First-principles data

Compound  Symmetry  Theory  a [angstrom]  b-axis lattice constant [angstrom]  Unit-cell edge length c [angstrom]  Theoretical density [g/cm^3]  Average nearest-neighbor distance [angstrom]  Interaxial angle β in the conventional cell [°]
LiRuO3  P21/m  r²SCAN  5.414  3.009  7.111  4.503  1.878  96.58